DFT-r2SCAN gives an O atom (bonded to 1 In, 1 Ga and 2 Zn; 3.03 Å from the defect) at an O vacancy (charge +2; the missing O was bonded to 1 In and 3 Zn; nearest metals Zn at 1.9 Å, Zn at 2.1 Å, In at 2.6 Å, Zn at 2.9 Å and Ga at 3.3 Å) in InGaZnO4 (amorphous, quench rate = 270 K/ps) (remark: such values missed their lab check; a learned potential made the glass; includes a lasting rearrangement of the glass) a quadrupole coupling C_Q of ¹⁷O of -2.73 MHz and a field-gradient asymmetry η of 0.76.